## rhombohedral CuBr3 (space group No. 166), on the lattice of AgBr3
hybrid DFT (HSE06) results
calculated band gap Eg: 1.17 eV

## In2Al4P3As3 (space group P3m1), -1% biaxial strain in the (0001) plane
hybrid DFT (HSE06) results
strain perpendicular to the (0001) plane: 0.534 %

## tetragonal CuTiHf (space group No. 129)
vdW-DF3-opt2 results
E_f: -0.15 eV atom⁻¹

## monoclinic Be4Cd2SOTe4 (space group No. 5)
DFT (PBEsol) results
me*: 0.20 m_e